Computed values

Within PBE0-D3(BJ) on r2SCAN+rVV10 geometries, one Xe atom in low-density a-SiO2 (at one cell's lowest site, centred 3.59 Å from the nearest atom of the undisturbed glass, closest contact Xe to O 3.61 Å) (remark: not checked against measurements; the glass is a bond-switching model) is found to have a solution energy E_sol (gas-phase reference, negative = bound) of -0.44 eV. Within rev-vdW-DF2, In substitutional at the Si site of freestanding single-layer MoSi2N4 is found to have a preferred charge state when the Fermi level lies at the middle of the band gap of -1 e. Within DFT (PBEsol), TiO2 in its rutile form ((001) film at -0.5% biaxial strain, space group P42/mnm, the ideal rutile cell's axes a ≤ b) (remark: the same calculation in r2SCAN+rVV10 missed its lab check; its symmetry isn't settled; r2SCAN+rVV10 missed a lab check of how strain shifts anatase's soft mode; undoped rutile TiO2 comes out much too soft) is found to have a soft-mode frequency (E ∥ a) of 98 cm-1, a soft-mode frequency (E ∥ b) of 98 cm-1, a c-axis soft-mode frequency of 71 cm-1, a relative contribution of the soft mode to the lattice dielectric constant along a of 0.99, a fractional soft-mode contribution to ε_ion along b of 0.99 and a fraction of the c-axis ionic permittivity due to the soft mode of 1. gaseous IrCp(CO)(PEt3) was studied in ωB97M-V//PBE0-D3(BJ), where its spin multiplicity of the ground state equals 1. The reaction MoOF4 → MoOF3* + F* on wurtzite-structure (B4) CoO(0001) with 5.7 bridging OH per nm², standing in for the native oxide of cobalt (1.40 nm² cell, gas at 10 Pa) was studied in transition-state theory on r2SCAN+rVV10 (remark: this method missed its lab check on sticking probabilities; a higher saddle may lie on the way; includes a rearrangement of the surface; other bonds change too; the product can fall back, so it assumes a further step that takes 1 s), where its common logarithm of the net per-site reaction rate in s⁻¹ at 150 °C, competition from other reactions ignored equals 0.4, its common logarithm of the net per-site reaction rate in s⁻¹ at 250 °C, competition from other reactions ignored equals 0.4, its common logarithm of the net per-site reaction rate in s⁻¹ at 350 °C, competition from other reactions ignored equals 0.4 and its common logarithm of the net per-site reaction rate in s⁻¹ at 450 °C, competition from other reactions ignored equals 0.4. Within r2SCAN meta-GGA, O diffusion along the Σ13 (510)[001] symmetric tilt grain boundary in bcc Mo (remark: this method missed its lab check) is found to have an E_seg relative to the most stable bulk Mo site (negative = bound) of -2.64 eV. hcp Ru(0001) surface with a single S adatom per surface supercell (101 Å² surface cell) was studied in r2SCAN meta-GGA, where its mean Ru–S bond distance across the interface between added atoms and substrate equals 2.30 Å. A surface W atom (bonded to H and 10 W, and to S of the adsorbate; 0.1 Å above the adsorbate-free surface's top heavy atom) beside the adsorbed product of the step EtSH → SEt* + H* (EtSH dissociates at a bond to H) on bare W(110) (coverage 0.88 per nm²) was studied in r2SCAN+rVV10 (remark: the product may have lower forms), where its W-H bond distance equals 2.00 Å, its shortest W–W bond length equals 2.74 Å, its length of the longest tungsten–tungsten bond equals 3.22 Å and its interatomic distance of the W-S bond (substrate to adsorbate) equals 2.42 Å. Within r2SCAN meta-GGA, a Ga atom (bonded to 4 O; 3.03 Å from the defect) at interstitial H (charge +1; as a hydroxyl; nearest metals Ga at 2.6 Å, In at 2.6 Å, Ga at 2.7 Å, In at 2.8 Å and In at 3.0 Å) in In-Ga-Zn oxide (amorphous, 2:3:1 metal atomic ratio) (remark: such values missed their lab check; a learned potential made the glass) is found to have a C_Q(⁷¹Ga) of 12.4 MHz and an asymmetry ηQ of the quadrupole coupling tensor of 0.23. Within ωB97X-D3(BJ), gaseous MoCl4(NH2) (name: amidotetrachloromolybdenum) is found to have a maximum Hirshfeld spin population on a single Cl atom of 0.08 and a Hirshfeld spin population of the amido group of 0.02. Within B2GP-PLYP-D3(BJ)//ωB97X-D3(BJ), the gas-phase dissociative ionization e⁻ + TiCl3(NEt2) → TiCl3 + NEt2⁺ (rearranged) + 2 e⁻ (remark: not checked against measurements) is found to have a thermodynamic threshold (T = 0 K) of 8.50 eV. the gas-phase dissociative electron attachment e⁻ + allyl → C2H3 + CH2⁻ (parent molecule: allyl radical) was studied in B2GP-PLYP-D3(BJ)//ωB97X-D3(BJ) (remark: not checked against measurements), where its thermodynamic threshold (T = 0 K) equals 4.71 eV. Within r2SCAN-D4//ωB97X-D3(BJ), the gas-phase ion-pair formation e⁻ + AlCl2(NMe2) → AlCl(NMe2)⁺ + Cl⁻ + e⁻ (remark: not checked against measurements) is found to have a thermodynamic threshold (T = 0 K) of 8.67 eV. The reaction NH2* + BuSH → SBu* + NH3 (BuSH = butanethiol) on amino-functionalized HfO2(001) (monoclinic phase, μ-NH2 coverage 3.8/nm², μ-OH coverage 3.8/nm²) (1.06 nm² cell) was studied in ωB97M-V//r2SCAN+rVV10 (remark: not checked against measurements; the slab has a lower form), where its reaction energy to the adsorbed products, relative to the separated reactants equals -0.62 eV, its reaction energy from the separated reactants to the separated products equals -0.08 eV, its reaction energy between isolated reactants and isolated products, surface annealed equals -0.25 eV and its desorption energy of the gaseous by-product equals 0.54 eV. oxygen vacancy, amorphous InGaZnO4, 3 K/ps cooling (mean over O sites bonded to 2 In + 1 Ga + 1 Zn) was studied in r2SCAN meta-GGA (remark: a learned potential made the glass; not checked against measurements), where its ΔE relative to the O-site average, q = +2 equals -0.16 eV. Within r2SCAN with semicore states, a Zn atom (bonded to 5 O at 1.94 to 2.41 Å) in In-Ga-Zn oxide (amorphous, 1:3:2 metal atomic ratio) (defect-free, quenched sample 2) (remark: such values missed their lab check; a learned potential made the glass) is found to have a nuclear quadrupole coupling constant C_Q of ⁶⁷Zn of 26.9 MHz.